r2SCAN meta-GGA gives half-Heusler YbPtSb(110) surface (YbPtSb-terminated, with YbPtSb beneath) a work function of 3.66 eV.